Calculated properties

bond cleavage in isolated Rh(O2CH)3⁻ giving Rh(O2CH)2 + O2CH⁻ by ωB97M-V//ωB97X-D3(BJ) (remark: not checked against measurements) => dissociation energy at 0 K 2.02 eV
clean NiAl(110), O atom (bonded to H and C, and to Al of the surface) of intact adsorbed MeOH, coverage 1.08 × 10¹⁴ cm⁻² by r2SCAN+rVV10 => bond length O-H 0.97 Å, bond length O-C 1.45 Å, bond length O-Al (to the surface) 2.00 Å, height above the adsorbate-free surface's top heavy atom 2.1 Å
amorphous 1:1:4 indium-gallium-zinc oxide, Zn atom (bonded to 4 O; to 5 O without the defect; 3.98 Å from the defect) at interstitial H (charge -1; as a hydroxyl; nearest metals In at 2.4 Å, Zn at 2.5 Å, In at 2.6 Å, Zn at 2.6 Å and Ga at 3.5 Å) by r2SCAN (remark: not checked against measurements; a learned potential made the glass; it may ionize in a larger cell; metals trap two of the electrons, and in HSE06 such forms are almost never as stable as charge +1; without the cell's charged background, about 0.2 eV higher per unit of positive charge; with the core hole its sign may differ) => initial-state Zn 1s binding-energy shift (relative to its element's mean in the defect-free film) -0.16 eV, initial-state Zn 1s binding-energy shift (relative to the same atom without the defect) -0.07 eV
exchange reaction CuI(g) + AlCl3(g) → CuCl(g) + AlCl2I(g) by ωB97M-V//ωB97X-D3(BJ) (remark: not checked against measurements) => reaction enthalpy at 298 K 54.5 kJ/mol, Gibbs energy of reaction at 100 °C and 1 bar 51.1 kJ/mol, Gibbs energy of reaction at 200 °C and 1 bar 50.3 kJ/mol, Gibbs energy of reaction at 300 °C and 1 bar 49.5 kJ/mol, Gibbs energy of reaction at 400 °C and 1 bar 48.8 kJ/mol
initially clean Mo(100) after adsorption of 7.6 S atoms per nm², reaction H2S(g) → S(surface) + H2(g), simulation cell with a 0.79 nm² cross-section parallel to the surface by r2SCAN+rVV10 (remark: this method missed its lab check; r2SCAN+rVV10's magnetism here may be an artefact) => mean reaction energy (from zero up to this coverage) -3.10 eV
reaction Al(iPr-amd)Cl* → Al(iPr-amd)* + Cl* on Al/Co-terminated CoAl(110), iPr-amd: N,N'-diisopropylacetamidinate by harmonic transition-state theory on rev-vdW-DF2 (remark: this method missed its lab check on barriers; the program warned about an electronic state) => log10 of the forward rate constant in s⁻¹ (200 °C) 11.6, log10 of the forward rate constant in s⁻¹ (300 °C) 11.8, log10 of the forward rate constant in s⁻¹ (400 °C) 11.9, log10 of the backward rate constant in s⁻¹ (300 °C, per site at unit coverages) 10.4
rhodium aluminide (RhAl) [Pm-3m], titanium on the rhodium site (Ti_Rh) by PBEsol (remark: not checked against measurements; it's magnetic in only some functionals) => formation energy relative to that of Ti's most stable site (extreme Rh-rich limit, where a native defect costs no energy) 4.01 eV, formation energy relative to that of Ti's most stable site (extreme Al-rich limit, where a native defect costs no energy) 0.33 eV, formation energy relative to that of Ti's most stable site (chemical potentials midway between their two extremes) 2.17 eV
tetragonal (P42/nmc) HfO2 with Ni on 3.12% of the cation sites and compensating vacancies on 1.56% of the O sites, stress-free, one quasi-random Hf31NiO63 cell by r2SCAN+rVV10 (remark: this method missed its lab check; the tetragonal cell is distorted, and is tetragonal only on average) => energy relative to the polar Pca21 phase 58.7 meV per formula unit
regular Sn-Al bond with added H near the interface of amorphous Al2O3 on SnO(001), 0.7 angstroms inside the SnO from interface 1 by HSE06+D3(BJ) (remark: one site in one model; one charge is only metastable; the passivant doesn't stay bonded at the defect; the defect moves or rebonds away from this site; this method missed its lab check) => transition level above valence band of SnO (+1/-1) 0.57 eV
gaseous AlH3(PMe3), name: trihydrido(trimethylphosphine)aluminium by CCSD(T)//ωB97X-D3(BJ) (remark: not checked against measurements) => vertical ionization energy 9.79 eV, adiabatic ionization energy (the cation is in loosely held pieces) 7.85 eV
GaAl7N8 [Cm], S on N's site, an ordered alloy, on the 4b site with 4 Al neighbours at a mean 1.89 Å, with the pure elements as reservoirs by r2SCAN with HSE06 band edges (remark: a lower state may be missing; not converged with the cell's size; not checked against measurements) => formation energy with Fermi level in mid gap 2.13 eV, most stable charge with Fermi level in mid gap 1 e
amorphous InGaZnO4 cooled from the melt at 270 K/ps, Zn atom (bonded to 5 O; 3.59 Å from the defect) at interstitial H (charge -1; as H on metal; nearest metals In at 1.8 Å, In at 2.8 Å, Zn at 3.1 Å, Ga at 3.1 Å and Zn at 3.3 Å) by r2SCAN (remark: such values missed their lab check; a learned potential made the glass; usually not the lowest form at this charge) => quadrupole coupling C_Q of ⁶⁷Zn 24.7 MHz, field-gradient asymmetry η 0.62